[r²SCAN] the coincidence interface of Cu(111) with Mo(110), matched at 10:8 surface cells, rotated by 5.3°, Mo strained by 0.3% and -1.7% (remark: an idealized interface): shortest Cu-Mo distance across the interface = 2.63 Å